r²SCAN run on InGaZnO4 (P2/m), Tc on Ga's site, with its cations ordered, net spin 3 μB at charge +1 and 4 μB at charge 0 (remark: one charge would lose its carrier to a band; such energies were too low in their lab check) finished: vertical photoionization energy for electron emission from charge state 0 = 1.08 eV, vertical emission energy for radiative capture of a hole by the defect in charge state 0 = 0.72 eV